Simulation summary

Calculations on V_Nb (q = 0) in trigonal HfTaNb (space group P3m1) (27-atom cell) with PBEsol yield a DOS within ~0.4 eV of E_F of 1.231 states/eV per atom.